Simulation summary

LDA+SOC gives SiGa (space group Fm-3m, No. 225) (remark: doubtful: it includes the strain energy of another functional's geometry) a relative energy vs. the I-4m2 polymorph of 44.97 meV per atom.
r²SCAN gives MnNi2Ge (space group Fm-3m) (on the lattice of MnNi2Sb) a highest spin magnetic moment among all atomic sites of 3.933 Bohr magnetons.
GGA-PBE predicts that NbTiGe2Si2 (space group C2, No. 5) has a density of electronic states g(E) within roughly 0.2 eV on either side of the Fermi level of 0.277 states/eV per atom.
GGA-PBE predicts that Ta2VSi6 (space group C222) (-1.5% biaxial strain in the (001) plane) has a V/N of 13.8 Å³/atom.
GGA-PBE gives NaK2Cl3 (space group P-3m1, No. 164) ((0001) plane strained biaxially by -1.2%) an a-axis lattice constant of 4.277 Å, a c-axis length of 10.82 Å, a density of 2.011 g/cm3, a mean nearest-neighbour (NN) spacing of 3.025 Å, a shortest K–X distance (X in the first shell) of 3.129 Å and a maximum distance from K to its first-shell neighbors of 3.132 Å.
LDA gives HfZr2TiSi8 (space group Cm) (+2.25% shear strain between [001] and [010]) a theoretical electronic band gap of 0.00 eV.
optB88-vdW predicts that 2H-tungsten diselenide (uniaxial [0001] strain of -2.4%) has a theoretical electronic band gap of 0.94 eV. When unstrained WSe2 (2H, P63/mmc) is measured, the band gap is 1.2 eV (bulk, indirect).
optB88-vdW predicts that AgBiO2 (space group R-3m, No. 166) has a V/N of 19.3 Å³/atom.
LDA gives HgCd4Mg3Te8 (space group Pm, No. 6) an average nearest-neighbor distance at the 4-coordinate Te site of 2.777 Å.
r²SCAN predicts that VTiMoNbSi4 (space group Pmm2, No. 25) (+2.4% biaxial strain in (010), no Poisson relaxation) has a density of electronic states g(E) within roughly 0.2 eV on either side of the Fermi level of 0.525 states/eV per atom.
MACE-MPA-0 (machine-learned potential) predicts that zirconium silicate (space group F-43m, No. 216) has an E_f of -3.06 eV atom⁻¹. As measured, ZrSiO4 (phase not stated) has a formation enthalpy of -2034.7 kJ/mol (298 K).
revPBE gives Mg3ZnS4 (space group Cmmm) (remark: doubtful: it includes the strain energy of another functional's geometry) an E_f of -1.20 eV atom⁻¹.
PET-OMat-S (machine-learned potential) predicts that Sc2GaAlN4 (space group R3m) has a softest optical mode frequency at q = 0 (negative if unstable) of 102.7 cm-1.
PET-OMat-S+D3(BJ) (machine-learned potential) gives ordered AlSe0.5S0.5 (space group P-6m2, No. 187) an arithmetic mean of the Voigt and Reuss shear moduli of 18.99 GPa, a Young's modulus E in the Hill approximation of 47.58 GPa, a c11 of 97.97 GPa, a c12 of 29.48 GPa, a c13 of 11.11 GPa and a c33 of 34.20 GPa.
optB88-vdW gives 1T-chromium ditelluride (space group P-3m1, No. 164) a V/N of 26.9 Å³/atom.
GGA-PBEsol gives MgLa2S4 (space group Fd-3m) (at 1.5 GPa) (remark: without LO-TO splitting) a highest optical phonon frequency at Γ of 308 cm-1.